## acetic-acid-mediated cleavage of the Si-N bond of SiF₃-N(SiH₃)₂ in water (cluster model of silicon nitride), associative pathway, 3 additional explicit waters, etchant concentration 1 mol/L
PBE0-D3(BJ)/SMD//B3LYP-D4 results
remark: this method missed its lab check; in ωB97M-V/SMD it lies below a neighboring minimum, so is no barrier from that side
ΔG(separated reactants → TS2) at 25 °C (H transfer): 8.2 kJ/mol

## SiH₃N(CH₃)₂* → SiH₂N(CH₃)₂* + H* step on Si-terminated CoSi₂(111) at a CO precoverage of 3.6 nm⁻², surface cell area 1.12 nm²
rev-vdW-DF2 results
remark: this method missed its lab check on clean surfaces' barriers
activation energy from the adsorbed reactant: 0.60 eV

## amorphous In-Ga-Zn oxide (In:Ga:Zn = 5:1:3), In atom (bonded to 6 O at 2.10 to 2.48 Å), defect-free, quenched sample 6
HSE06 on r²SCAN geometries results
remark: such values missed their lab check, which had only other elements; a learned potential made the glass
¹¹⁵In C_Q: -135 MHz

## bare α-quartz SiO2(0001), closed by siloxane bridges, adsorbed product of the step SiMe3(NMe2) → SiMe3* + NMe2*, coverage 0.70 per nm²
r²SCAN on r²SCAN+rVV10 geometries results
remark: the product may have lower forms
adsorption-induced vacuum level shift ΔE_vac (relative to the surface without adsorbate): -0.57 eV

## Al(CH₃)₃* + MoO₂I₂* → Al(CH₃)₃I* + MoO₂I* on Mo(111)
optB88-vdW//rev-vdW-DF2 results
remark: this method puts whole depositions too far uphill; a bond is so stretched that an adsorbate may be little more than its pieces; a pose with a barely broken bond is lower
ΔE_rxn (species adsorbed separately): 1.80 eV

## bare α-Al2O3(0001), reaction AlCl3* + THF(g) → AlCl3(THF)* at a top Al atom (originally bonded to 3 O), 1.37 nm² cell
r²SCAN+rVV10 results
remark: not checked against measurements; a state may be metastable
ΔE of ligand uptake: 1.35 eV

## the aqueous oxidation of the Si-Si bond of SiH2-Si on an edge of a ten-atom cage cut from silicon and capped with H, as on a (100) face (a cluster model of silicon) by H2O2 with F⁻, 3 further explicit waters, etchant at 1 mol/L, its parts already together, multistep oxidation
ωB97M-V/SMD//B3LYP-D4 results
remark: this method missed its lab check
Eel(reactant complex) − Eel(separated reactants): -24.9 kJ/mol
relative electronic energy of TS1 (Si–O formation and 2 H transfers, separated reactants taken as zero): 37.7 kJ/mol
electronic energy of the intermediate adduct with respect to the isolated reactants: 20.1 kJ/mol
ZPE-uncorrected electronic energy of TS2 relative to separated reactants, Si-O forming, Si-Si and O-O breaking plus H transfer: 48.4 kJ/mol
electronic energy of the product complex relative to the isolated reactants: -517.1 kJ/mol

## hydroxylated rutile SnO2(110), with 4.7 terminal OH and 4.7 bridging OH per nm², ordered monolayer of the aminosilane C14H16F17NSi (O-H* + R-SiMe2(NMe2) → O-SiMe2R* + HNMe2, R = 1H,1H,2H,2H-perfluorodecyl), surface density 2.33 molecules per nm², 1 in each cell
rev-vdW-DF2 results
remark: sensitive to the slab's thickness
number of gauche defects in the tails: 0 per cell
average number of bonds to the surface: 1 per molecule
adsorbate silicon to surface oxygen bond length: 1.69 angstrom

## aqueous cleavage of the Si-Si bond of Si(OH)₃-SiH₂BH₃⁻ (a cluster model of boron-doped silicon) by OH⁻, associative pathway, 3 additional explicit waters, etchant concentration 1 mol/L
DLPNO-CCSD(T)/CBS//B3LYP-D4 plus ωB97M-V/SMD solvation results
remark: this method missed its lab check; continuum solvation is poor at so high a charge
free energy of the pre-reaction complex with respect to the isolated reactants at 25 °C: -3.9 kJ/mol
first transition-state free energy referenced to the reactants at infinite separation (silicon–oxygen bond formation, 25 °C): 54.7 kJ/mol
free energy of the adduct intermediate relative to the isolated reactants at 25 °C: 38.0 kJ/mol
TS2 free energy referenced to the infinitely separated reactants (Si–Si bond rupture and H transfer, 25 °C): 80.1 kJ/mol
Gibbs free energy change from the separated reactants to the product complex at 25 °C: -116.7 kJ/mol

## sigma-5 (210)[001] symmetric tilt grain boundary in fcc Rh with Cr impurity, solute swapped for a Rh atom 3.7 Å from the plane of the boundary, one per 0.81 nm² of boundary area
r2SCAN results
remark: this method missed its lab check
segregation energy relative to a substitutional site in bulk Rh (negative = favorable segregation): 0.02 eV

## the aqueous cleavage of the Si-O bond of Si(OH)2F-OSi(OH)3 (a cluster model of SiO2) by acid hydrolysis with H3O⁺, 6 further explicit waters, etchant at 1 mol/L, associative path
PBE0-D3(BJ)/SMD//B3LYP-D4 results
remark: this method missed its lab check; probably too high, as the hydronium must stay beside the bond
Gibbs free energy change from the separated reactants to the product complex at 25 °C: 18.5 kJ/mol

## Mg_i in amorphous Ru₇₂B₂₈, largest interstitial voids as initial sites, relaxed, arithmetic mean over sites
RPBE on r²SCAN geometries results
remark: not checked against measurements; a learned potential made the glass; other atoms move most in some hops
saddle-point solution energy of the lowest-barrier hop vs. bulk Mg: 2.68 eV

## oxygen vacancy near the a-ZrO₂/a-Al₂O₃ interface, d = 1.9 Å from interface 1 into a-Al₂O₃, local coordination 3 × Al, EF = EV (a-ZrO₂), μ ref. O₂ molecule
HISS results
remark: one site in one model; includes a wider rearrangement of the stack; not converged with the cell's size; not checked against measurements
ΔHf (q = 0): 6.79 eV

## Si(100)-(2×1) with Br-saturated dimers (1 Br on each dimer Si), recoil ejection of SiBr from the surface, outward momentum normal to the surface imparted to the entire SiBr moiety, attached via 3 Si–Si bonds with its Si lying 2.10 Å beneath the topmost atom, 1.18 nm² simulation cell, 0 K
RPBE on r²SCAN geometries results
remark: the same calculation in r2SCAN missed its lab check on differences between elements' cohesive energies
energy to remove a neutral SiBr fragment to infinity without any relaxation: 5.21 eV

## VSi₂ (space group P6₂22), V_Si–O complex, O adjacent to 1 Si and 2 V
r2SCAN results
QTAIM atomic charge q(O): -1.44 e
oxygen atomic volume V from Bader partitioning: 10.2 Å³

## ordered Hf₀.₅Zr₀.₅O₂ (space group Pc), Sr–vacancy complex (SrHf–VO), polar orthorhombic phase, Hf and Zr in alternate (001) planes, charge +1, spin 1/2, on the O site with 2 Hf and 1 Zr at a mean 2.11 Å, about C1 symmetry, nucleus: Sr with 7 O at 2.30 to 2.72 Å, part of the defect, 2.65 Å from the atom with the most spin
PBEsol on HSE06 geometries results
remark: this charge is never the stable one; the isotropic part lacks core polarization
isotropic ⁸⁷Sr hyperfine coupling constant: -0.83 MHz
b(⁸⁷Sr) (hyperfine convention A∥ = a + 2b): -1.57 MHz

## BN (space group F-43m), B on N's site, net spin 0 μB at charge +2 and 1 μB at charge +1
r2SCAN results
remark: the spin is unsure; one charge would lose its carrier to a band; such values missed their lab check
E(q = +2, Req of q = +1) − E(q = +2, Req of q = +2): 0.52 eV
dimensionless Huang–Rhys coupling constant S for the defect relaxing in charge state +2 from its charge +1 geometry: 5.8
effective phonon frequency ħΩ for charge state +2 in the +2/+1 configuration coordinate diagram: 75 meV
E(q = +1, Req of q = +2) − E(q = +1, Req of q = +1): 0.71 eV
dimensionless Huang–Rhys coupling constant S for the defect relaxing in charge state +1 from its charge +2 geometry: 6.2
effective phonon frequency ħΩ for charge state +1 in the +2/+1 configuration coordinate diagram: 106 meV

## Ga-Zn-O in the amorphous phase (Ga:Zn at. ratio 1:2), Zn atom (bonded to 3 O and 1 H; to 4 O without the defect; 1.97 Å from the defect) at an O vacancy holding two H (charge 0; as two H on metals; the missing O was bonded to 1 Ga and 3 Zn; nearest metals Ga at 1.8 Å, Zn at 2.1 Å, Zn at 2.2 Å, Zn at 3.1 Å and Zn at 3.2 Å)
LAK on r²SCAN geometries results
remark: such values missed their lab check; a learned potential made the glass; includes a lasting rearrangement of the glass
⁶⁷Zn quadrupole coupling C_Q (eQV_zz/h): 40.8 MHz

## Si0.5Ge0.5(100)-(2×1), with one H on each dimer atom, etch step (*Ge)(*Si)(*SiH)GeF + HF(g) + H2O(g) → (*Ge)(*Si)GeF2 + *SiH2 + H2O(g) (HF breaking the Ge-Si dimer bond, with H2O as the proton's relay), at the Ge that starts bonded to F at 1.77, Si at 2.40, Si at 2.46 and Ge at 2.44 Å, whose 2.46 Å bond breaks, 1.22 nm² cell
rev-vdW-DF2//r²SCAN+rVV10 results
remark: not checked against measurements; one random arrangement of the alloy
pre-reaction coadsorption energy of the two molecules (negative values indicate binding): -0.94 eV
ΣE(isolated products) − ΣE(isolated reactants): -0.69 eV
relative energy of the adsorbed product state (separated reactants = 0): -0.95 eV
energy required to desorb the volatile reaction product: 0.26 eV

## hexagonal La2O3 (space group P-3m1), F on O's site next to Ge on La's site, charge -1, spin 1/2, on the O site with 4 La at a mean 2.39 Å, about C1 symmetry, nucleus: La with 7 O at 2.34 to 3.10 Å, 3.72 Å from the atom with the most spin
DD-PBE0 on HSE06 geometries results
remark: this charge is never the stable one
N↑ − N↓ in the atom's Voronoi cell: 0.032 electrons

## monoclinic HfO₂ (space group P2₁/c), S–Sr complex (SO–SrHf), charge 0, on the O site with 3 Hf at 2.04 to 2.14 Å, atom: O with 2 Hf at 1.99 to 2.02 Å and 1 Sr at 2.48 Å, 2.5 Å from the defect
r2SCAN results
ground-state q_Bader(O): -1.28 e
change in O Bader charge relative to the perfect crystal: 0.01 e

## solvated second intermediate (INT2) in OH⁻ cleavage of the Si-Si bond of cluster SiH(SiH₃)₂-SiH₃ (Si model) in aqueous solution, 2 further explicit waters, etchant at 1 mol/L, associative path; at this point: with the bond broken and a new group on the center
B3LYP-D4/C-PCM results
Si–Si distance to the leaving group: 4.107 angstrom
length of the new Si-O bond: 1.668 angstrom
angle between the newly bound group and the leaving group at the reaction center: 47 deg

## a-Al₂O₃ on a-InGaZnO₄, O vacancy with added S (charge +6; 0.9 Å into the amorphous InGaZnO4 from the interface; nearest its centre are S at 0.0 Å, O at 1.5 Å and O at 1.5 Å) in a stack
PBEsol on HSE06 geometries results
remark: atoms' shifts narrowly missed their lab check; one small model of the interface; includes a wider rearrangement of the stack; an unsure alignment; atoms move off their sites
initial-state Ga 2p BE with the defect minus that without it, for one atom 3.1 Å from the defect center: 1.20 eV
initial-state O 1s BE with the defect minus that without it, for one atom 3.2 Å from the defect center: 1.10 eV
defect-induced ΔEB(O 1s) (initial state, one atom 3.4 Å from the defect center, 3rd highest of 3 distinct values there): 0.46 eV
initial-state contribution to the defect-induced O 1s binding-energy shift ΔEB of an individual atom 3.4 Å from the defect center (algebraically 2nd highest of 3 distinct shifts at that distance): 0.77 eV
defect-induced O 1s BE shift without final-state effects (one atom 3.4 Å from the defect center, maximum signed value of the 3 site types there): 1.16 eV
change in O 1s binding energy on introducing the defect (initial-state model, single atom, lower in value of 2 kinds of site 3.5 Å from the defect centre): 0.60 eV

## dangling bond on an As atom bonded to two Ga and one As, near the interface of Al₂O₃ deposited on the As-terminated GaAs(001) surface, 1.6 Å into the GaAs from interface 2, the lower As-terminated (001) face of GaAs against Al2O3, total charge 0, reaction: As• + NH3 → As-NH2 + H
LC-ωPBE + transition-state theory with a kT/h prefactor results
remark: one path at one site in one model; the released atom ends up bonded, not free; an end point may not be fully relaxed; more than one step, with one saddle converged; not checked against measurements
log10(k_reverse [s⁻¹]) at 125 °C, incl. ZPE: -3.0
log10(k_reverse [s⁻¹]) at 400 °C, incl. ZPE: 3.7

## ZnF₂ surface with (101) orientation, reaction Zn(acac)* + F* + Sn(acac)2(g) → Zn(acac)2* + SnF(acac)(g) at a top Zn atom (originally bonded to 5 F), 1.32 nm² surface cell
r²SCAN+rVV10 results
remark: not checked against measurements; a state may be metastable
ΔE of ligand uptake: -0.45 eV

## the reaction CH3CCHC(CH3)O* → CH3C(O)CHCCH2* + H* on Al/Cu-terminated η2-CuAl(001) (axes b < c < a)
harmonic transition-state theory on rev-vdW-DF2 results
remark: this method missed its lab check on barriers
log10(kf/s⁻¹) at 200 °C: 7.4
log10(kf/s⁻¹) at 300 °C: 8.4
log10(kf/s⁻¹) at 400 °C: 9.1
log10(k_rev/s⁻¹) at 300 °C, per site at unit coverages: 7.9

## zircon-type HfSiO₄, Si–H complex (Si_Hf–Hᵢ), charge +1, atom: Si with 5 O at 1.69 to 1.96 Å and 1 Si at 2.53 Å, part of the defect
r2SCAN results
ground-state q_Bader(Si): 3.20 e
change in Si Bader charge relative to the perfect crystal: 0.01 e

## first transition state in the aqueous cleavage of the Si-O bond of Si(OH)3-OC(O)CH3 (a cluster model of deposited SiO2) by H3PO4, 3 further explicit waters, etchant at 1 mol/L, associative path; at this point: Si-O forms
B3LYP-D4/C-PCM results
interatomic distance r(Si-O) for the bond to the departing group: 1.741 angstrom
absolute value of the imaginary frequency: 119 1/cm
length of the partially formed Si-O bond: 2.223 angstrom
angle between the incoming and leaving groups at the reaction center: 176 deg

## AlN, Zn–H complex (Zn_Al–Hᵢ), total magnetic moment 1 μB for q = -1 and 0 μB for q = -2
DD-r²SCAN results
remark: one charge is never the lowest (negative U); the pair isn't bound at some charges; such values missed their lab check
E(q = -1, Req of q = -2) − E(q = -1, Req of q = -1): 1.32 eV
dimensionless Huang–Rhys coupling constant S for the defect relaxing in charge state -1 from its charge -2 geometry: 20
effective phonon frequency ħΩ for charge state -1 in the -1/-2 configuration coordinate diagram: 63 meV
E(q = -2, Req of q = -1) − E(q = -2, Req of q = -2): 1.65 eV
dimensionless Huang–Rhys coupling constant S for the defect relaxing in charge state -2 from its charge -1 geometry: 21
effective phonon frequency ħΩ for charge state -2 in the -1/-2 configuration coordinate diagram: 74 meV

## (In, Gd) co-doped layered hexagonal AlN with 16.7% In and 16.7% Gd on the cation sites, layers held flat, 0 GPa, Al₃₂In₈Gd₈N₄₈ quasirandom supercell, single configuration
HSE06 on r²SCAN+rVV10 geometries results
remark: this method missed its lab check; 4f levels left out
theoretical bandgap energy (counting any defect levels): 2.64 eV

## ordered Mg₀.₇₅Cd₀.₂₅Te (space group P4̄3m), substitutional C on the Cd site (CCd), ordered alloy
r²SCAN+rVV10 results
minimum C–Te interatomic distance in charge state -1: 2.19 angstrom
C dopant offset from the lattice site at q = -1: 1.92 angstrom
minimum C–Mg interatomic distance in charge state -2: 2.19 angstrom
C dopant offset from the lattice site at q = -2: 2.22 angstrom

## In-Ga-O in the amorphous phase (In:Ga at. ratio 1:5), Ga atom (bonded to 4 O; to 5 O without the defect; 3.56 Å from the defect) at an O vacancy (charge 0; the missing O was bonded to 1 In and 2 Ga; nearest metals In at 1.4 Å, Ga at 1.5 Å, Ga at 2.5 Å, In at 3.4 Å and Ga at 3.6 Å)
r2SCAN results
remark: not checked against measurements; a learned potential made the glass; with the core hole its sign may differ
initial-state contribution to the Ga 1s binding energy shift from the average over Ga atoms in the defect-free film: 0.19 eV
initial-state Ga 1s core-level binding energy shift relative to the same atom in the defect-free structure: -0.05 eV